Compound, Space group, Method, Result
orthorhombic AuGe2La2Zn, "Pmm2, orthorhombic", r²SCAN, elastic constant (C11) 122 GPa; elastic constant (C12) 40.4 GPa; elastic constant (C13) 40.9 GPa; elastic constant (C22) 168 GPa; elastic constant (C23) 64.0 GPa; elastic constant (C33) 173 GPa
orthorhombic NiSe2Y3, "Immm, orthorhombic", r²SCAN, largest spin moment within a sphere 0.17 μB
trigonal MnTe3Zn2, "P3m1, trigonal", HSE, theoretical band gap 2.34 eV
triclinic BiCl8O2W2, "P-1, triclinic", r2SCAN+U+rVV10, energy of formation -1.29 eV per atom